Computed values

When O trapped at a vacancy of Al in TiAl in P4/mmm (O next to 1 Al and 4 Ti, one Ti atom moved from its own site to a site of Al, including the vacancy's formation, O taken from H2O with release of H2, removed Al referred to the pure element) is calculated with RPBE on rescaled r2SCAN geometries (remark: not checked against measurements; run without spin, though r2SCAN would give the crystal moments), the solution energy (without zero-point energy) is 0.66 eV and the solution energy (with zero-point energy from r2SCAN) is 0.45 eV. We ran r2SCAN+rVV10 on r2SCAN geometries on one La interstitial in FSG (SiOF) with 7% F (q = +3, midgap Fermi level, mean over the most stable site in each supercell) (remark: not checked against measurements; the glass is a bond-switching model) and found that its solution energy (against bulk La) is 0.03 eV and its solution energy (against a free La atom) is -4.18 eV. When Cu in an interstitial position (Cu_i) in titanium nitride in Fm-3m, cubic is calculated with PBEsol on r2SCAN geometries (remark: not checked against measurements), the solution energy (against bulk Cu) is 7.67 eV. When one Cl2 molecule in FSG (SiOF) with 7 at.% F (modeled as Si36F8O68) (energetically preferred site in one glass model, centered 3.38 Å from the nearest atom of the unperturbed network, closest approach Cl–F at 2.82 Å) is calculated with r2SCAN on r2SCAN+rVV10 geometries (remark: not checked against measurements; the glass is a bond-switching model), the solution energy (from the free gas, negative if bound) is -0.21 eV. When Cu on Ta's site in Ta in Im-3m is calculated with PBEsol on r2SCAN geometries (remark: not checked against measurements), the solution energy (against bulk Cu) is 0.72 eV. When a Cu-on-Ti substitution (CuTi) in titanium carbide in Fm-3m, cubic is calculated with DFT (r2SCAN) (remark: not checked against measurements), the solution energy (against bulk Cu and bulk Ti) is 6.60 eV. When interstitially incorporated Na in amorphous Si3N4 (q = +1, midgap Fermi level, mean over the most stable site in each supercell) is calculated with DFT (r2SCAN) (remark: not checked against measurements; a learned potential made the glass; the guest binds to a flaw of the glass in some cells), the solution energy (against bulk Na) is -0.93 eV and the solution energy (against a free Na atom) is -2.00 eV. When interstitial H in PtAl2 in Fm-3m (most stable site, H next to 1 Pt, H taken from H2 gas) is calculated with RPBE on rescaled r2SCAN geometries (remark: not checked against measurements), the solution energy (without zero-point energy) is 0.77 eV and the solution energy (with zero-point energy from r2SCAN) is 0.80 eV. We ran rev-vdW-DF2 on r2SCAN+rVV10 geometries on one CO2 molecule in bond-switching model of amorphous SiO2 at normal density (lowest-energy site in one cell, centered 2.98 Å from the nearest atom of the pristine glass, shortest O–O contact 2.85 Å) (remark: not checked against measurements; the glass is a bond-switching model) and found that its solution energy (from the free gas, negative if bound) is -0.36 eV. When an extra Ru atom in amorphous SiOₓ with x = 1.5 (charge +1, Fermi level at mid-gap, mean over cells' lowest sites) is calculated with DFT (r2SCAN) (remark: not checked against measurements; the glass is a bond-switching model), the solution energy (against bulk Ru) is 2.50 eV and the solution energy (against a free Ru atom) is -3.77 eV. When interstitial Ag in Ta2C in P-3m1 is calculated with DFT (r2SCAN) (remark: not checked against measurements; a lower, disordered structure isn't counted), the solution energy (against bulk Ag) is 8.47 eV. We ran RPBE on r2SCAN geometries on an Ag-for-N substitution in niobium nitride Nb2N in P-31m, trigonal (lowest-energy inequivalent site) (remark: not checked against measurements) and found that its solution energy (against bulk Ag and N2) is 8.14 eV. We ran PBEsol on rescaled r2SCAN geometries on the V_Cu–O complex in copper dialuminide in I4/mcm, tetragonal (O coordinated by 4 Al, vacancy formation energy included, O referenced to O2 gas and removed Cu to elemental Cu) (remark: not checked against measurements) and found that its solution energy (without zero-point energy) is -2.70 eV and its solution energy (with zero-point energy from r2SCAN) is -2.67 eV. When interstitially incorporated Al in amorphous La2Si2O7 (q = +1, midgap Fermi level, mean over the most stable site in each supercell) is calculated with HSE06 on r2SCAN geometries (remark: not checked against measurements; a learned potential made the glass), the solution energy (against a free Al atom) is -4.13 eV. When one N2 molecule in amorphous Si36N22C28H54 (SiCN:H, [H] = 39 at.%) (energetically preferred site in one glass model, centered 2.75 Å from the nearest atom of the unperturbed network, closest approach N–H at 2.65 Å) is calculated with PBE0-D3(BJ) on r2SCAN+rVV10 geometries (remark: not checked against measurements; the glass is a bond-switching model), the solution energy (from the free gas, negative if bound) is -0.26 eV. We ran optB86b-vdW on r2SCAN geometries on Cu in an interstitial position (Cu_i) in tungsten in Pm-3n, cubic (remark: not checked against measurements) and found that its solution energy (against bulk Cu) is 5.75 eV. We ran DD-PBE0 on r2SCAN geometries on an interstitial Pb impurity in carbon-doped silicon oxide (SiCOH) with 2 CH3 per 3 Si (q = +1, midgap Fermi level, mean over the most stable site in each supercell) (remark: not checked against measurements; the glass is a bond-switching model) and found that its solution energy (against a free Pb atom) is -1.04 eV. When a Ga-on-Sc substitution (GaSc) in scandium trialuminide in Pm-3m, cubic is calculated with RPBE on r2SCAN geometries (remark: not checked against measurements), the solution energy (against bulk Ga and bulk Sc) is 2.51 eV. We ran HSE06 on r2SCAN geometries on interstitially incorporated Mo in amorphous SiO2 (q = +1, midgap Fermi level, mean over the most stable site in each supercell) (remark: not checked against measurements; a learned potential made the glass) and found that its solution energy (against a free Mo atom) is -1.45 eV. When one Ar atom in porous low-k organosilicate glass (SiCOH) with two methyl groups per three Si atoms (simulated as Si27C18O45H54) (energetically preferred site in one glass model, centered 2.88 Å from the nearest atom of the unperturbed network, closest approach Ar–H at 3.01 Å) is calculated with r2SCAN on r2SCAN+rVV10 geometries (remark: not checked against measurements; the glass is a bond-switching model), the solution energy (from the free gas, negative if bound) is -0.06 eV. We ran RPBE on r2SCAN geometries on a Sn-on-Si substitution (SnSi) in tungsten disilicide in I4/mmm, tetragonal (remark: not checked against measurements; may not be converged with the cell's size) and found that its solution energy (against bulk Sn and bulk Si) is 2.29 eV. We ran PBE0-D3(BJ) on r2SCAN+rVV10 geometries on one H2 molecule in Si4O5N2 (amorphous) (energetically preferred site in one glass model, centered 2.89 Å from the nearest atom of the unperturbed network, closest approach H–O at 2.73 Å) (remark: not checked against measurements; a learned potential made the glass) and found that its solution energy (from the free gas, negative if bound) is -0.17 eV. When a Fe-on-Al substitution (FeAl) in ruthenium aluminide in Pm-3m, cubic (Δμi ≤ 0 and vacancy E_f ≥ 0 as the only bounds on the rich limits, no limits from other compounds) is calculated with DFT (r2SCAN) (remark: not checked against measurements), the solution energy (Ru-rich, Fe from bulk Fe) is -0.15 eV and the solution energy (Al-rich, Fe from bulk Fe) is 1.28 eV. We ran DD-PBE0 on r2SCAN geometries on interstitially incorporated Co in amorphous TiO2 (q = +3, midgap Fermi level, mean over the most stable site in each supercell) (remark: not checked against measurements; a learned potential made the glass) and found that its solution energy (against a free Co atom) is -5.55 eV.